Computed values

Q: What does HSE06+SOC give for hole carriers in tetragonal TiCaO3 perovskite?
A: The S at carrier concentration 1e+18 cm⁻³ and T = 600 K is 812 uV/K, the S at carrier concentration 1e+19 cm⁻³ and T = 600 K is 614 uV/K, the S at carrier concentration 1e+20 cm⁻³ and T = 600 K is 416 uV/K and the S at carrier concentration 1e+21 cm⁻³ and T = 600 K is 222 uV/K.

Task: estimate the r2SCAN+rVV10 result for rhombohedral Sb4S3 in #166 (remark: has imaginary modes; without LO-TO splitting).
Answer: highest optical phonon frequency at Γ 267 cm^-1

Q: What does DFT-r2SCAN give for rhombohedral ScLiS2 in #166?
A: The NN Sc–S separation is 2.58 Å and the NN Li–S separation is 2.65 Å.

Q: What does DFT-r2SCAN give for Gd2S3-type Sc2O3 in Pnma?
A: The Sc phonon band center is 277 cm^-1 and the O phonon band center is 428 cm^-1.

Task: estimate the r2SCAN+rVV10 result for triclinic TlSbH2Cl8 in #2.
Answer: Tl phonon band center 30 cm^-1, Sb phonon band center 173 cm^-1, H phonon band center 1120 cm^-1 and Cl phonon band center 157 cm^-1

Task: estimate the DFT-r2SCAN result for hexagonal Sc2H3P3O9 in #176.
Answer: NN H–P separation 1.40 Å, NN P–O separation 1.52 Å and NN Sc–O separation 2.02 Å

Task: estimate the r2SCAN+rVV10 result for tetragonal C16H24AgKN4O12 in #87.
Answer: K phonon band center 81 cm^-1, Ag phonon band center 212 cm^-1, C phonon band center 887 cm^-1, O phonon band center 428 cm^-1, N phonon band center 762 cm^-1 and H phonon band center 1660 cm^-1

Task: estimate the HSE06+SOC result for negative charge carriers (e⁻) in tetragonal TiZnN2 in #122.
Answer: maximum PF/τ at 300 K 3.4 ×10¹⁰ W/(m K² s), maximum PF/τ at 600 K 9.3 ×10¹⁰ W/(m K² s) and maximum PF/τ at 900 K 16 ×10¹⁰ W/(m K² s)

Task: estimate the r2SCAN+rVV10 and r2SCAN result for triclinic SeF in #1.
Answer: frequency of the strongest IR mode 489 cm^-1, integrated intensity of the strongest infrared absorption band 160 km/mol, total IR intensity 451 km/mol and highest LO frequency of the IR-active modes 687 cm^-1

Q: What does HSE06+SOC give for negative charge carriers (e⁻) in rhombohedral IrF3 in #167?
A: The S at carrier concentration 1e+18 cm⁻³ and T = 600 K is -836 uV/K, the S at carrier concentration 1e+19 cm⁻³ and T = 600 K is -638 uV/K, the S at carrier concentration 1e+20 cm⁻³ and T = 600 K is -440 uV/K and the S at carrier concentration 1e+21 cm⁻³ and T = 600 K is -244 uV/K.

Task: estimate the DFT-r2SCAN result for triclinic V2Sr2O7 in #2 (at 300 K).
Answer: lattice thermal conductivity along the a axis 2.1 W/mK, phonon thermal conductivity along b 1.6 W/mK and κ_lat (c axis) 1.6 W/mK

Task: estimate the DFT-r2SCAN result for tetragonal SnMnAg2S4 in #121 (at 300 K).
Answer: lattice thermal conductivity along the a axis 1.1 W/mK, phonon thermal conductivity along b 1.1 W/mK and κ_lat (c axis) 0.68 W/mK